DFT results

- tetragonal C2Sr, +1% [110] uniaxial strain: PBE0@PBE computed Eg 3.69 eV
- ordered Mg0.5Zn0.5Te in P-4m2, tetragonal, ε_biax = -1.5% in the (001) plane: LAK atomic volume 31.9 Å3/atom